Computed values

1. Al₃Sc (space group Pm-3m, cubic), L1_2 structure, at 4 GPa hydrostatic pressure, uniaxial tension along [111], other stresses relaxed, stress and strain measured from the pressurized state: DFT (r2SCAN) frequency of the softest non-translational phonon mode in a small supercell under 10% tensile strain (negative values denote imaginary modes) 3.71 THz, frequency of the softest non-translational phonon mode in a small supercell under 15% tensile strain (negative values denote imaginary modes) 1.88 THz
2. PtAl₂ (space group Fm-3m, cubic), fluorite structure, (111)[1-10] shear, other stress components relaxed: DFT (r2SCAN) frequency of the softest non-translational phonon mode in a small supercell under 7% shear strain (negative values denote imaginary modes) 1.38 THz, frequency of the softest non-translational phonon mode in a small supercell under 8.8% shear strain (negative values denote imaginary modes) 0.68 THz
3. AlAs (space group F-43m), in compression along [110], other stresses relaxed: DFT (r2SCAN) lowest normal-mode frequency of a small supercell at 12% compression strain (center-of-mass translations omitted, negative for an unstable mode) 1.74 THz
4. HfN (space group Fm-3m, cubic), shear plane (111), shear direction [11-2], remaining stresses zero: DFT (r2SCAN) (remark: past the first instability in r2SCAN) frequency of the softest non-translational phonon mode in a small supercell under 28% shear strain (negative values denote imaginary modes) -1.80 THz, frequency of the softest non-translational phonon mode in a small supercell under 31.5% shear strain (negative values denote imaginary modes) -4.01 THz, frequency of the softest non-translational phonon mode in a small supercell under 35% shear strain (negative values denote imaginary modes) -6.94 THz
5. CoAl (space group Pm-3m, cubic), under equibiaxial tensile strain in the (100) plane, relaxed along the normal: DFT (r2SCAN) (remark: run without spin, though a magnetic state lies lower at the highest stress; past the first instability in r2SCAN) lowest phonon frequency at 6% biaxial strain (small-supercell wavevectors, translational modes excluded, negative if imaginary) 4.46 THz, lowest phonon frequency at 10% biaxial strain (small-supercell wavevectors, translational modes excluded, negative if imaginary) 3.33 THz, lowest phonon frequency at 16% biaxial strain (small-supercell wavevectors, translational modes excluded, negative if imaginary) -0.75 THz
6. ZrN (space group Fm-3m, cubic), under [110] uniaxial compressive stress: DFT (r2SCAN) lowest normal-mode frequency of a small supercell at 14% compression strain (center-of-mass translations omitted, negative for an unstable mode) 4.04 THz, lowest normal-mode frequency of a small supercell at 20% compression strain (center-of-mass translations omitted, negative for an unstable mode) 4.14 THz
7. MgAl₂O₄ (space group Fd-3m, cubic), spinel lattice, stretched along [100], with transverse and shear stresses relaxed: DFT (r2SCAN) frequency of the softest non-translational phonon mode in a small supercell under 12.5% tensile strain (negative values denote imaginary modes) 4.84 THz, frequency of the softest non-translational phonon mode in a small supercell under 15% tensile strain (negative values denote imaginary modes) 1.05 THz
8. RuSi (space group Pm-3m), in uniaxial strain normal to (111), lateral lattice held: DFT (r2SCAN) (remark: past the first instability in r2SCAN) frequency of the softest non-translational phonon mode in a small supercell under 9% tensile strain (negative values denote imaginary modes) -2.95 THz, frequency of the softest non-translational phonon mode in a small supercell under 12% tensile strain (negative values denote imaginary modes) -4.16 THz, frequency of the softest non-translational phonon mode in a small supercell under 21% tensile strain (negative values denote imaginary modes) -5.39 THz
9. GeTe (space group R3m, rhombohedral), polar rhombohedral structure, in biaxial tension in (11-20), equal strains in the plane, free along its normal: DFT (r2SCAN) (remark: past the first instability in r2SCAN) lowest phonon frequency at 8% biaxial strain (small-supercell wavevectors, translational modes excluded, negative if imaginary) 0.80 THz, lowest phonon frequency at 10% biaxial strain (small-supercell wavevectors, translational modes excluded, negative if imaginary) 0.47 THz